First-principles data

FePt$_{2}$Ni (P4/mmm, tetragonal) / MACE-MPA-0 (machine-learned potential) / formation energy per atom: -0.21 eV per atom
HgPbMg2Se4 (P3m1), 2 + 2 superlattice / PBEsol / formation energy per atom: -0.70 eV per atom
CoRh (P4/mmm), 1 + 1 superlattice / r²SCAN (remark: doubtful: it includes the strain energy of another functional's geometry) / formation energy per atom: 0.01 eV per atom
CuGaSeS (P$\bar{4}$, tetragonal), superlattice, 2/2 stacking / PBE / formation energy per atom: -0.53 eV per atom